crystal & space group & functional & remark & formation energy from the elements [eV/atom] \\
\hline
trigonal AlGeSb & P3̄m1 & optPBE-vdW & - & -0.03 \\
Ga3Al3N2Sb4 & P3m1 & DFT (r2SCAN) & - & 0.09 \\
orthorhombic GaPtRh₂ & Cmmm & DFT (PBEsol) & - & -0.36 \\
Sr2SnS3 & C2/c & rev-vdW-DF2 & doubtful: it includes the strain energy of another functional's geometry & -1.72 \\